PBEsol predicts that Re_2 cluster on the clean RuAl(110) surface (lowest heaped or upright form) has a shortest Re-Re bond length in the cluster of 2.24 Å, a shortest distance to a surface Ru atom of 2.37 Å, a sum of the Bader charges of the cluster atoms of -0.45 e, a sum of the Hirshfeld spin moments of the cluster atoms of 2.6 Bohr magnetons and an adhesion energy relative to the free cluster frozen in its supported geometry (positive = bound) of 6.00 eV.
r2SCAN+rVV10 predicts that Re_4 cluster on the clean AlN(101̄0) surface (lowest flat-lying form) has a shortest Re-Re bond length in the cluster of 2.35 Å, a shortest distance to a surface N atom of 1.92 Å, a sum of the Bader charges of the cluster atoms of -0.62 e, a sum of the Hirshfeld spin moments of the cluster atoms of 1.4 Bohr magnetons and an adhesion energy relative to the free cluster frozen in its supported geometry (positive = bound) of 9.21 eV.
r2SCAN+rVV10 gives rhenium cluster (n = 4) on a monolayer WS₂ support (lowest heaped or upright form) a shortest Re-Re bond length in the cluster of 2.39 Å, a shortest distance to a surface S atom of 2.21 Å, a sum of the Bader charges of the cluster atoms of 1.37 e, a sum of the Hirshfeld spin moments of the cluster atoms of 0.0 Bohr magnetons and an adhesion energy relative to the free cluster frozen in its supported geometry (positive = bound) of 6.44 eV.
r2SCAN+rVV10 gives Re_2 cluster on the clean NiAl(110) surface (lowest flat-lying form) a shortest Re-Re bond length in the cluster of 2.26 Å, a shortest distance to a surface Ni atom of 2.35 Å, a sum of the Bader charges of the cluster atoms of -1.42 e, a sum of the Hirshfeld spin moments of the cluster atoms of 2.4 Bohr magnetons and an adhesion energy relative to the free cluster frozen in its supported geometry (positive = bound) of 7.00 eV.